{"formula": "Sr2CdSb2", "sg": "Cmc21, #36", "case": "(010) face, 8.8 Å slab", "xc": "MS0", "ionization energy [eV]": 2.94}
{"formula": "K2NiF4", "sg": "I4/mmm, #139", "case": "(001) face, 6.5 Å slab", "xc": "LDA+U+SOC", "remark": "not the ground state", "ionization energy [eV]": 5.91}